Calculated properties

r2SCAN+rVV10 with HSE06 band edges predicts that orthorhombic iron monoboride (001) on rhombohedral sodium nitrate (11$\bar{2}$0) (remark: this method failed a lab check: a barrier's change between two metals on one substrate) has a barrier height Φ$_{Bn}$ of 2.03 eV and a barrier height Φ$_{Bp}$ of 3.10 eV. r2SCAN+rVV10 with HSE06 band edges gives the orthorhombic barium metaplumbate (110)/tetragonal calcium chromate (110) heterojunction a VBO (film relative to the substrate) of 1.59 eV and a CBO (film relative to the substrate) of -1.45 eV. r2SCAN+rVV10 gives Sc(0001) on B-ended Ta2B(001) (CuAl2 structure) a work of separation of 3.82 J/m², a work of adhesion (lesser of the work of separation and twice the metal surface energy) of 3.00 J/m², an equilibrium contact angle of 0 degrees and an equilibrium interfacial distance d$_0$ of 1.72 Å. r2SCAN+rVV10 with HSE06 band edges gives tetragonal titanium aluminide (110) on hexagonal lanthanum bromide (10$\bar{1}$1) (remark: this method failed a lab check: a barrier's change between two metals on one substrate) a barrier height Φ$_{Bn}$ of 1.04 eV and a barrier height Φ$_{Bp}$ of 3.36 eV. r2SCAN+rVV10 gives tetragonal zirconium silicate (110) on top of orthorhombic Ge$_2$ON$_2$(110) a work of separation of 1.06 J/m², a shortest nearest-neighbor distance across the interface of 1.72 Å and a potential step due to the interface dipole of -0.48 eV. r2SCAN meta-GGA gives V3Rh on Cd2SeTe(001) an interface energy per unit area of 1.18 J/m². r2SCAN+rVV10 predicts that orthorhombic gallium(001) on top of trigonal GST(0001) (remark: this method failed a lab check: work of separation) has a work of separation of 0.63 J/m². r2SCAN+rVV10 with HSE06 band edges predicts that Pnma NaMgF3(010) on Fm-3m Mg2Ge(111) has a VBO (film relative to the substrate) of -7.64 eV and a CBO (film relative to the substrate) of 1.55 eV. r2SCAN+rVV10 predicts that cubic LaPt$_2$(111) on top of monoclinic magnesium metavanadate (001) has a shortest nearest-neighbor distance across the interface of 2.27 Å and a potential step due to the interface dipole of -1.15 eV. r2SCAN+rVV10 gives tetragonal TaRu(111) on top of monoclinic zirconia(111) (remark: this method failed a lab check: work of separation) a work of separation of 2.45 J/m². r2SCAN+rVV10 predicts that monoclinic CuAl(001) on top of cubic cadmium sulfide (110) (remark: this method failed a lab check: work of separation) has a work of separation of 1.46 J/m². HSE06 + SOC gives Al0.875Ga0.125N/AlN on AlN(0001) a CBO (second layer relative to the first layer) of 0.272 eV, a theoretical bandgap of the first layer of 5.327 eV and a theoretical bandgap of the second layer of 5.636 eV. r2SCAN with HSE06 band edges gives crystalline Mo$_3$NbC$_4$/a-Al$_2$O$_3$, with 4.5 interfacial O atoms per nm² (remark: a learned potential made the glass; doubtful) a barrier height Φ$_{Bp}$ of 3.798 eV. r2SCAN+rVV10 gives R-3c Ga2O3(01-12) on Cmcm Ta3N5(110) a work of separation of 1.75 J/m², a shortest nearest-neighbor distance across the interface of 1.87 Å and a potential step due to the interface dipole of -0.28 eV. r2SCAN meta-GGA gives Y3Si5 on Si(001), with segregated Ca an interface energy per unit area of 0.68 J/m². r2SCAN meta-GGA gives CaIn/a-ZrO$_2$ (remark: a learned potential made the glass) a vacuum work function of the separated metal slab of 2.802 eV and an ideal work of separation with unrelaxed surfaces of 2.680 J/m².